DFT results

With v2-sregTM, we obtain for HfPdCuSi₂ in I4̄m2 a density of states within about 0.2 eV of the Fermi level of 0.265 states/eV per atom.

With DFT-PBEsol, we obtain for a thin film exposing the (001) face of Au₂Al (about 11 Å thick, with Cu for the outermost Au) a density of states within about 0.2 eV of the Fermi level of 0.272 states/eV per atom.

Calculations on Rh₃In(100) in I4/mmm (5.9 Å film) with DFT-PBEsol yield a density of states within about 0.2 eV of the Fermi level of 1.329 states/eV per atom.

Calculations on Pt₃Zn₂(110) in P4/mmm (7.9 Å film) with DFT-PBEsol yield a density of states within about 0.2 eV of the Fermi level of 0.587 states/eV per atom.

With DFT-PBEsol, we obtain for the (100) surface of V2WSi2 in P4/mbm (9.7 Å film) a density of states within about 0.2 eV of the Fermi level of 0.758 states/eV per atom.

With r2SCAN+SOC, we obtain for IrGe₂ in Fm3̄m a density of states within about 0.2 eV of the Fermi level of 0.425 states/eV per atom and a mean Fermi velocity of 6.417 10⁵ m/s.

Calculations on Ba₂NiP(112̄0) in R3m (6.1 Å film) with mBEEF yield a density of states within about 0.2 eV of the Fermi level of 0.604 states/eV per atom.

With DFT-HSE06, we obtain for Sc₃HfC₂S₂(112̄0) in P3m1 (8.5 Å film) a density of states within about 0.2 eV of the Fermi level of 0.194 states/eV per atom.

With PBEsol+SOC, we obtain for SrFeCoSi₂ in I4̄m2 a density of states within about 0.2 eV of the Fermi level of 0.613 states/eV per atom.

Calculations on an isolated sheet of MoReS₄ in Pmmn (1 layer) with rev-vdW-DF2 yield a density of states within about 0.2 eV of the Fermi level of 0.514 states/eV per atom.

With DFT-PBEsol, we obtain for Pd₅Al₂(001) in C2/c (10.7 Å film) a density of states within about 0.2 eV of the Fermi level of 0.432 states/eV per atom.

With DFT-HSE06, we obtain for ScAuIn(101̄0) in P6₃/mmc (4.1 Å film) a density of states within about 0.2 eV of the Fermi level of 0.439 states/eV per atom.

Calculations on a (110) film of Zr3Ti2Zn (about 9 Å thick) with HSE12s yield a density of states within about 0.2 eV of the Fermi level of 1.066 states/eV per atom.

With DFT-PBEsol, we obtain for ZrInSn₂(110) in P4/mmm (8.2 Å film) (remark: doubtful) a density of states within about 0.2 eV of the Fermi level of 0.651 states/eV per atom.

Calculations on Nb₂VSe₄(010) in C2/m (8.6 Å film) with BEEF-vdW (remark: not the ground state) yield a density of states within about 0.2 eV of the Fermi level of 0.517 states/eV per atom, a spin polarisation near the Fermi level of 40.12 % and a largest spin moment on one atom of 2.313 μB.

With HSEsol+SOC, we obtain for a thin film exposing the (101̄1) face of LaZn₂As₂ (about 10 Å thick (on the ordered crystal's own axes), with Li for the outermost Zn) a density of states within about 0.2 eV of the Fermi level of 0.122 states/eV per atom.

With SCAN+rVV10, we obtain for Zr₂Sn(100) in P4/nmm (10.2 Å film) a density of states within about 0.2 eV of the Fermi level of 1.218 states/eV per atom.

With DFT (LDA), we obtain for the (11-20) surface of Hf2Ni4ZnAl in P-3m1 (10.1 Å film) a density of states within about 0.2 eV of the Fermi level of 0.658 states/eV per atom.

With SOGGA, we obtain for a thin film exposing the (311) face of PtAl₂ (platinum dialuminide) (about 7 Å thick, with Ni for the outermost Al) a density of states within about 0.2 eV of the Fermi level of 0.439 states/eV per atom.

With OFR2, we obtain for AuCu in Pm3̄m a density of states within about 0.2 eV of the Fermi level of 0.305 states/eV per atom and a mean Fermi velocity of 10.82 10⁵ m/s.

With DFT-HSE06, we obtain for a thin film exposing the (001) face of PdIn (about 10 Å thick, with Sn for the outermost In) (remark: doubtful) a density of states within about 0.2 eV of the Fermi level of 0.293 states/eV per atom.

With r2SCAN+SOC, we obtain for the (110) surface of Ti3W2Zn in P4/mmm (6.7 Å film) a density of states within about 0.2 eV of the Fermi level of 1.252 states/eV per atom.

With DFT-PBEsol, we obtain for BaPtZn in P-6m2 a density of states within about 0.2 eV of the Fermi level of 0.370 states/eV per atom, a mean Fermi velocity of 5.329 10⁵ m/s, a shear modulus (Hill average) of 20.21 GPa, a Young's modulus (Hill average) of 54.52 GPa, an elastic constant C11 of 102.8 GPa and an elastic constant C12 of 72.22 GPa.

With HISS, we obtain for TaW₃ in Immm a density of states within about 0.2 eV of the Fermi level of 0.285 states/eV per atom and a mean Fermi velocity of 8.262 10⁵ m/s.

Calculations on a (101) slab of InBi (indium bismuthide) in P4/nmm (3.5 Å film) with vdW-DF3-opt1 (remark: doubtful) yield a density of states within about 0.2 eV of the Fermi level of 0.455 states/eV per atom.

With DFT-HSE06, we obtain for VMoMnFeAl(112̄0) in R3m (8.1 Å film) a density of states within about 0.2 eV of the Fermi level of 0.549 states/eV per atom.

Calculations on a thin film exposing the (110) face of YZr₂Ga (about 8 Å thick (on the ordered crystal's own axes)) with DFT-PBEsol yield a density of states within about 0.2 eV of the Fermi level of 1.188 states/eV per atom.

Calculations on the (001) surface of Sc6MnGa5 in Immm (6.9 Å film) with DFT-PBEsol yield a density of states within about 0.2 eV of the Fermi level of 0.791 states/eV per atom.

Calculations on Ti₂MoAl(110) in P4/mmm (13.7 Å film) with rev-vdW-DF2 yield a density of states within about 0.2 eV of the Fermi level of 1.002 states/eV per atom.

With DFT-PBEsol, we obtain for SrCrF₆(112̄0) in R3̄m (7.1 Å film) a density of states within about 0.2 eV of the Fermi level of 0.903 states/eV per atom, a spin polarisation near the Fermi level of 100 % and a largest spin moment on one atom of 1.560 μB.

With optB88-vdW, we obtain for ScNb₂B₄ in Immm a density of states within about 0.2 eV of the Fermi level of 0.244 states/eV per atom.

With DFT-PBEsol, we obtain for Co₃Ni in R3̄m a density of states within about 0.2 eV of the Fermi level of 1.082 states/eV per atom, a mean Fermi velocity of 3.059 10⁵ m/s, a spin polarisation near the Fermi level of -71.52 %, a shear modulus (Hill average) of 121.7 GPa, a Young's modulus (Hill average) of 312.5 GPa and an elastic constant C11 of 440.3 GPa.